{"formula": "gas-phase reaction AsH2(OiPr) → AsH2(OH) + propene", "xc": "r2SCAN-D4//PBE0-D3(BJ)", "remark": "not checked against measurements", "ΔH_298K for the reaction [kJ mol⁻¹]": 73.0}
{"formula": "free-standing (010) slab of polar orthorhombic (Pca21) HfO₂ with 6 cation layers", "case": "polar along c, each face carrying 1 NH₃ per 26 Å² surface cell", "xc": "r2SCAN on r2SCAN+rVV10 geometries", "remark": "not checked against measurements", "γ_surf (mean of both faces, relative to the crystal and free NH3 at 0 K) [J/m2]": 1.19, "energy with respect to the bulk monoclinic (P21/c) phase and isolated NH₃ at 0 K [meV per cation]": 387.4, "polymorph energy of the bulk from which the slab was cut, measured from the monoclinic (P21/c) bulk [meV per cation]": 61.7, "[E(slab + n NH₃) − E(bare slab) − n E(NH₃)]/n [eV]": -1.463}
{"formula": "H_i in low-density a-InGaZnO₄ (ρ = 5.24 g/cm³)", "case": "mean over O sites with In1Ga1Zn1 coordination", "xc": "r2SCAN", "remark": "a learned potential made the glass; not checked against measurements", "energy relative to the average O site, charge +1 [eV]": -0.07}
{"formula": "the reaction SiHI* → SiH* + I* on Si-terminated hexagonal MoSi2(10-11)", "xc": "rev-vdW-DF2", "remark": "not checked against measurements; the surface itself rearranges", "ΔE of reaction with adsorbates at infinite separation [eV]": -0.60}
{"formula": "L21 AlZrPd₂", "case": "relaxed using the r2SCAN functional", "xc": "r2SCAN + SOC", "remark": "the lattice has imaginary phonons at 295 K in one or more functionals", "Sharvin conductance per unit area through the (001) plane [×10¹⁵ S/m²]": 0.598, "Sharvin conductance per unit area through the (110) plane [×10¹⁵ S/m²]": 0.663, "Sharvin conductance per unit area through the (111) plane [×10¹⁵ S/m²]": 0.713}
{"formula": "amorphous HfO2 on amorphous In3GaZn2O8", "case": "O atom (bonded to 1 H at 0.99 Å, 1 Ga at 2.08 Å, 1 In at 2.27 Å and 1 Hf at 2.33 Å; bonded to the added H; 2.0 Å into the amorphous In3GaZn2O8 from the interface) at N on O's site with added H (charge +3; spin moment 1 μB; 1.8 Å into the amorphous In3GaZn2O8 from the interface) in a stack", "xc": "PBEsol ΔSCF on HSE06 geometries", "remark": "atoms' shifts narrowly missed their lab check; one small model of the interface; includes a wider rearrangement of the stack; atoms move off their sites; a lower structure may be missing", "initial-state O 1s binding energy shift relative to the same atom in the defect-free structure [eV]": 1.48, "final-state term of ΔEB(O 1s) relative to the same atom in the defect-free model [eV]": 0.55}
{"formula": "a free-standing (111) film of 5 cation layers cut from monoclinic (P21/c) Hf0.5Zr0.5O2", "case": "Hf and Zr in alternate planes, with 5 H2O taken up on each face per 49 Å² cell", "xc": "PBEsol on r2SCAN+rVV10 geometries", "remark": "not checked against measurements; some molecules are loosely bound and turn easily; sensitive to the arrangement of H", "size of the vacuum-level shift from one face to the other [eV]": 0.08}
{"formula": "gaseous GaH3(NHMe2)", "case": "name: (dimethylamine)trihydridogallium", "xc": "ωB97M-V//ωB97X-D3(BJ)", "remark": "the ion is at best metastable", "contribution of gallium 4p atomic orbitals to the molecular orbital holding the excess electron in the dissociated anion [%]": 80, "contribution of gallium 4s atomic orbitals to the molecular orbital holding the excess electron in the dissociated anion [%]": 10, "contribution of hydrogen 1s atomic orbitals to the molecular orbital holding the excess electron in the dissociated anion [%]": 8, "rms radius of the added electron's orbital after fragmentation of the anion [Å]": 2.1}
{"formula": "gas-phase reaction ReMe(CO)5 → Re(CO)5 + Me", "xc": "PBE0-D3(BJ)", "R(Re-C_LG) in the reactant, LG = leaving group [Å]": 2.273, "total Wiberg-Mayer bond order to the leaving ligand": 0.52, "inverse compliance constant of the breaking bond [N/m]": 163, "q_Bader(leaving ligand) in the reactant [e]": -0.33, "electronic dissociation energy to frozen fragments [kJ mol⁻¹]": 279}
{"formula": "(0001) surface of β-Si₃N₄ with NH₂ and NH coverages of 6.0 and 6.0 nm⁻²", "case": "surface N atom (bonded to 2 H and Si, and to Ga of the adsorbate; donating an H bond to N; level with the adsorbate-free surface's top heavy atom) beside the adsorbed product of the step N-H* + GaEt3 → N-GaEt2* + C2H6, adsorption density 0.67 nm⁻²", "xc": "r2SCAN+rVV10", "remark": "the product may have lower forms", "interatomic distance between bonded N and H atoms [Å]": 1.02, "interatomic distance between bonded N and Si atoms [Å]": 1.77, "bond length between surface N and adsorbate Ga [Å]": 2.11, "donated H-bond length (H···N) [Å]": 2.02}
{"formula": "Al₀.₆₇Sc₀.₃₃N (wurtzite), Ga content 8.33% of cation sites", "case": "single-domain (0001) epitaxial film, +3% biaxial strain, alloy modeled by one Al₂₈Sc₁₆Ga₄N₄₈ SQS", "xc": "r2SCAN", "remark": "not checked against measurements", "elastic stiffness constant C11 [GPa]": 282, "elastic stiffness constant C12 [GPa]": 128, "elastic stiffness constant C13 [GPa]": 125, "elastic stiffness constant C33 [GPa]": 150, "elastic stiffness constant C44 [GPa]": 120}
{"formula": "aqueous [Ru(CH3N5)(OH)2(H2O)3]⁺", "case": "octahedral, doublet, ligand bound by 1 ring N, protonated at ring N; ligand, in any protonation state: 5-aminotetrazolate", "xc": "ωB97M-V/SMD//B3LYP-D4 with no outer waters", "IAO net charge q(Ru) [e]": 1.28, "intrinsic atomic orbital charge on the 5-aminotetrazolate ligand [e]": 0.25, "⟨q_IAO⟩ of the OH ligands [e]": -0.51, "average IAO charge per water ligand [e]": 0.16, "partial charge on the most positive H atom from intrinsic atomic orbital analysis [e]": 0.439, "spin population on Ru": 0.85}
{"formula": "Ru(0001) with one hcp-bound O atom per four top-layer Ru atoms (2×2 periodicity)", "case": "Cl atom (bonded to 3 Ru of the surface) of reacted SiH2Cl2 (split into ClHSi (on O and Ru), H (on Ru) and Cl (on Ru)), adsorption density 0.99 nm⁻²", "xc": "r2SCAN ΔSCF on r2SCAN+rVV10 geometries", "remark": "not checked against measurements; other products may be lower", "BE(Cl 2p3/2) + Φ(adsorbate-free surface) − BE(Cl 2p3/2, Cl bonded to Si in SiH₂Cl₂ gas) [eV]": -2.72, "initial-state contribution to the chlorine 2p3/2 chemical shift from chlorine bonded to silicon in SiH₂Cl₂ vapour, corrected by adding the adsorbate-free substrate's work function [eV]": 0.92, "final-state contribution to the Cl 2p3/2 core-level shift relative to Cl bonded to Si in gas-phase SiH₂Cl₂, with the work function of the adsorbate-free surface added [eV]": -3.64}
{"formula": "V_O in amorphous In-Ga-Zn-O (In:Ga:Zn = 3:2:1 at. ratio)", "xc": "HSE06", "remark": "a learned potential made the glass; not checked against measurements", "σEm,LR over samples, from the deepest site, q = +2 [eV]": 0.16}
{"formula": "EtOH adsorbed on α-cristobalite SiO2(101) with 2.4 OSiMe3 and 2.4 OH per nm²", "case": "non-dissociative adsorption, θ = 0.61 nm⁻²", "xc": "HSE06-D3//r2SCAN+rVV10", "remark": "not checked against measurements; one of several forms of this termination", "adsorption energy (negative if bound) [eV]": -0.77}
{"formula": "W-site Si at the commensurate tetragonal WSi₂(110)/TiN(111) heterointerface, N-terminated on the TiN side", "case": "substituting for W on the interface plane, one antisite atom per 0.71 nm², matched at 4:9 surface cells, rotated by 0.2°, TiN strained by 1.2% and 0.4%", "xc": "r2SCAN", "remark": "not checked against measurements; an idealized interface, with no sites tried inside the TiN; the antisite atom relaxes over 1 Å off that site", "ΔE_seg from a substitutional site in bulk WSi₂ (negative = attractive) [eV]": -4.43}
{"formula": "bare NiSi(010), in the setting Pnma, whose b is the shortest axis versus amorphous SiO2 with 4.1 OH per nm²", "case": "initial uptake of tricarbonyl(trimethylenemethane)ruthenium after the inhibitor (dimethylamino)trimethylsilane (100 Pa; a layer with a one-molecule gap in each cell wherever it stays, which leaves NiSi(010) with none), precursor pressure of 10 Pa", "xc": "transition-state theory on rev-vdW-DF2//r2SCAN+rVV10 (no better than guessing on published processes)", "remark": "this method missed its lab check on sticking probabilities; first steps on ideal surfaces, not a film's selectivity; one patch of a glass that a learned potential made; the limits are for a further step that takes 1 s or no time; the reference surface relaxed to a lower form; the slab has a lower form; this approach missed its lab check on selectivity; uptake on NiSi(010) may be too high; uptake on SiO2 is rough", "log₁₀ of uptake rate on NiSi(010) over SiO₂ (lower limit, 250 °C)": 14.1, "upper limit of log10 of the uptake rate on NiSi(010) over that on SiO₂ at 250 °C": 19.3}
{"formula": "bond scission of adsorbed BOH that gives OH* and B* on molybdenum (321)", "xc": "harmonic transition-state theory on rev-vdW-DF2", "remark": "this method missed its lab check on barriers", "200 °C forward rate constant, log10(k/s⁻¹)": 6.4, "300 °C forward rate constant, log10(k/s⁻¹)": 7.5, "400 °C forward rate constant, log10(k/s⁻¹)": 8.3, "300 °C reverse rate constant per site at unit coverages, log10(k/s⁻¹)": 4.5}
{"formula": "the gas-phase dissociation GeHCl2⁻ → GeHCl⁻ + Cl", "xc": "ωB97M-V//ωB97X-D3(BJ)", "remark": "not checked against measurements", "0 K dissociation energy [eV]": 4.33}
{"formula": "trifluoroacetylacetone (enol) adsorbed on Si(100)-(2×1), with one OH and one H on each dimer, and every OH on the same side of the row", "case": "coverage 0.85 per nm², reacted: 1 of its O on 1 Si, 1 of its C on 1 Si, inserted into a surface bond, and in the surface 1 Si-Si bond opened", "xc": "r2SCAN+rVV10", "remark": "not checked against measurements; other products may be lower", "E_ads for reactive adsorption from the gas phase (negative if exothermic) [eV]": -1.19}
{"formula": "the second transition state in the aqueous cleavage of the Si-N bond of SiF3-N(SiH3)2 (a cluster model of silicon nitride) by HO2⁻ (keeping its O-O bond)", "case": "3 further explicit waters, etchant at 1 mol/L, associative path; at this point: Si-O forms", "xc": "B3LYP-D4/C-PCM", "Si–N(leaving group) distance [Å]": 1.768, "absolute value of the imaginary frequency [cm-1]": 67, "d(Si–O) of the forming bond [Å]": 2.823, "∠(incoming group···central atom–leaving group) [deg]": 83}
{"formula": "amorphous phase of In-Ga-Zn-O with 3:1:2 cation stoichiometry", "case": "O atom (bonded to 2 In, 1 Ga and 1 Zn; 2.79 Å from the defect) at interstitial H (charge -1; as H on metal; nearest metals In at 1.8 Å, In at 2.1 Å, Zn at 2.6 Å, Ga at 3.1 Å and In at 3.2 Å)", "xc": "r2SCAN", "remark": "such values missed their lab check; a learned potential made the glass; usually not the lowest form at this charge", "electric quadrupole coupling constant C_Q of the O-17 nucleus [MHz]": -2.17, "quadrupolar asymmetry": 0.33}
{"formula": "W(110) with 0.9×10¹⁴ Cl/cm² on its terrace", "case": "etch step *WOCl2 + *Cl → WOCl3(g) (the W is an adatom, and takes Cl from the terrace), lateral cell area of 1.13 nm²", "xc": "RPBE//r2SCAN+rVV10", "remark": "not checked against measurements; the open-shell product is less sure", "reaction energy including product desorption [eV]": 3.70, "energy change on desorption of the gaseous product [eV]": 2.60, "product desorption energy from the most stable adsorption geometry found [eV]": 2.87}
{"formula": "the third intermediate in the aqueous cleavage of the Si-N bond of Si(NH2)(OH)2-NHSiH3 (a cluster model of silicon nitride) by water (helped by H3PO4)", "case": "3 further explicit waters, etchant at 1 mol/L, associative path; at this point: adduct", "xc": "B3LYP-D4/C-PCM", "Si–N(leaving group) distance [Å]": 1.984}